SrPbZr2S6 (Pmm2)
functional: DFT (PBEsol)
hole conductivity effective mass (directional harmonic mean): 0.774 m_e